Calculations on the reaction C3H9Si* → CH3* + C2H6Si* at a full inhibitor layer of chlorotrimethylsilane (bound by SiMe3Cl → SiC3H9* + Cl*; 2.0 per nm²) on bare W(110) (1.48 nm² cell) with transition-state theory on optB88-vdW//r2SCAN+rVV10 (remark: r2SCAN+rVV10 missed its lab check on layers' densities and losses; faster ways of decomposing weren't searched; the product can fall back, so it assumes a further step that takes 1 s; the products may lie far above their lowest places; with estimated vibrations) yield a log10 of the net turnover frequency in s⁻¹ at 150 °C, neglecting competing reactions of -5.7, a log10 of the net turnover frequency in s⁻¹ at 250 °C, neglecting competing reactions of -4.7, a log10 of the net turnover frequency in s⁻¹ at 350 °C, neglecting competing reactions of -4.0 and a log10 of the net turnover frequency in s⁻¹ at 450 °C, neglecting competing reactions of -3.5.

Calculations on the reaction O-H* + ZrCp(NMe2)3 → O-Zr(C5H5)(NMe2)2* + HNMe2 (ZrCp(NMe2)3 = (cyclopentadienyl)tris(dimethylamido)zirconium) at a full inhibitor layer of aniline (bound by aniline + OH* → C6H6N* + H2O; 4.2 per nm²) on amorphous HfO<sub>2</sub> with 6.7×10¹⁴ OH/cm² (1.19 nm² cell, gas at 10 Pa) with transition-state theory on HSE06-D3(BJ)//r2SCAN+rVV10 (remark: not checked against measurements; a surface atom is drawn up, over an unknown barrier; from a constrained structure, not a true saddle; one patch of a glass that a learned potential made; with estimated vibrations) yield an E<sub>a</sub>(from adsorbed state, 250 °C) in the Arrhenius rate law of 2.33 eV, a log10 of the rate constant from the adsorbed state in s⁻¹ at 250 °C of -12.7, a base-10 logarithm of the reverse rate coefficient in s⁻¹ at 250 °C of 10.7 and a log10 of the reactive sticking probability at 250 °C of -25.1.

Calculations on the reaction [C6H6N]* + TiI4 → I* + [C6H6N]TiI3 at a full inhibitor layer of aniline (bound by aniline → C6H6N* + ½ H2; 5.4 per nm²) on clean Cu(111) (1.48 nm² cell, gas at 10 Pa) with transition-state theory on optB88-vdW//r2SCAN+rVV10 (remark: not checked against measurements; a lower path may exist; from a constrained structure, not a true saddle; with estimated vibrations) yield a log10 of the rate constant from the adsorbed state in s⁻¹ at 400 °C of -34.5.

With transition-state theory on HSE06-D3(BJ)//r2SCAN+rVV10, we obtain for the reaction O-H* + MoCl5 → O-MoCl4* + HCl at a full inhibitor layer of (dimethylamino)dimethyl(3,3,3-trifluoropropyl)silane (bound by SiMe2(C2H4CF3)(NMe2) + H* → SiC5H10F3* + C2H7N; 2.1 per nm²) on amorphous SiO<sub>2</sub> with 4.1×10¹⁴ OH/cm² (1.45 nm² cell, gas at 10 Pa) (remark: not checked against measurements; an unconfirmed saddle; one patch of a glass that a learned potential made; the slab has a lower form; with estimated vibrations) an E<sub>a</sub>(from adsorbed state, 400 °C) in the Arrhenius rate law of 1.13 eV, a log10 of the rate constant from the adsorbed state in s⁻¹ at 400 °C of 3.7, a base-10 logarithm of the reverse rate coefficient in s⁻¹ at 400 °C of 11.2 and a log10 of the reactive sticking probability at 400 °C of -8.8.

With RPBE//r2SCAN+rVV10, we obtain for the reaction N-H* + Hf(NEtMe)4 → N-Hf(NEtMe)3* + HNEtMe (Hf(NEtMe)4 = tetrakis(ethylmethylamido)hafnium) on TiN(111), with a full layer of NH in the places of the next N (1.47 nm² cell) (remark: not checked against measurements) a ΔE, separated reactants → separated products of 0.62 eV.

Calculations on the reaction Mo(cht)(CO)2* + H2 → MoH(CO)2(cht·H)* on β-Si3N4(0001) with 6.0 OH and 6.0 NH per nm², carrying the product of Mo(cht)(CO)3 → Mo(cht)(CO)2* + CO (1.50 nm² cell) with r2SCAN+rVV10 (remark: not checked against measurements; the precursor's own reaction is doubtful; the slab has a lower form) yield an energy change of reaction from isolated reactants to adsorbed products of 0.97 eV.

With optB88-vdW//r2SCAN+rVV10, we obtain for bis(cyclopentadienyl)dimethylhafnium adsorbed on a full inhibitor layer of bis(dimethylamino)dimethylsilane (bound by SiMe2(NMe2)2 → SiC6H17N2* + ½ H2; 1.9 per nm²) on clean Ru(0001) (1.57 nm² cell) (remark: not checked against measurements) a molecular E<sub>ads</sub>, negative for exothermic adsorption of -0.81 eV.

With transition-state theory on optB88-vdW//r2SCAN+rVV10, we obtain for bis(ethylcyclopentadienyl)ruthenium adsorbed on a full inhibitor layer of (dimethylamino)trimethylsilane (bound by SiMe3(NMe2) + H* → SiC3H9* + C2H7N; 2.5 per nm²) on a-Si<sub>2</sub>N<sub>2</sub>O with mixed termination (1.7 NH<sub>2</sub> + 3.4 OH + 3.4 NH per nm²) (1.18 nm² cell, gas at 10 Pa) (remark: not checked against measurements; one patch of a glass that a learned potential made; the slab has a lower form; with estimated vibrations) a log10 θ<sub>eq</sub> of the intact molecule at 250 °C, neglecting reactions of -6.8.

With rev-vdW-DF2//r2SCAN+rVV10, we obtain for (dimethylamino)trimethylsilane adsorbed on clean Rh(111) (0.99 nm² cell) (remark: this method missed its lab check on desorption; its electronic state is in doubt; r2SCAN+rVV10's magnetism here may be an artefact) a molecular E<sub>ads</sub>, negative for exothermic adsorption of -1.17 eV.

With transition-state theory on optB88-vdW//r2SCAN+rVV10, we obtain for the reaction MoCl5 → MoCl4* + Cl* at a full inhibitor layer of phenylphosphonic acid (bound by PhPO3H2 → PC6H6O3* + ½ H2; 2.0 per nm²) on bare Mo(110) (1.54 nm² cell, gas at 10 Pa) (remark: not checked against measurements; each molecule is taken to wait as the bound ion; from a constrained structure, not a true saddle; the adsorbed precursor is ionized, so this holds only at about one per cell; the inhibitors move aside, over an unknown barrier; with estimated vibrations) an E<sub>a</sub>(from adsorbed state, 400 °C) in the Arrhenius rate law of 1.22 eV and a log10 of the rate constant from the adsorbed state in s⁻¹ at 400 °C of 2.8.

With transition-state theory on rev-vdW-DF2//r2SCAN+rVV10, we obtain for the reaction O-H* + MoCl5 → O-MoCl4* + HCl at a full inhibitor layer of acetic acid (bound by AcOH + OH* → C2H3O2* + H2O; 3.4 per nm²) on amorphous WO3 with 4.1 OH per nm² (a model of tungsten's native oxide) (1.46 nm² cell, gas at 10 Pa) (remark: not checked against measurements; an unconfirmed saddle; may be too low, as electrons probably enter the slab's coarsely sampled conduction band; one patch of a glass that a learned potential made; with estimated vibrations) an E<sub>a</sub>(from adsorbed state, 400 °C) in the Arrhenius rate law of 1.80 eV, a log10 of the rate constant from the adsorbed state in s⁻¹ at 400 °C of 0.7 and a log10 of the reactive sticking probability at 400 °C of -11.2.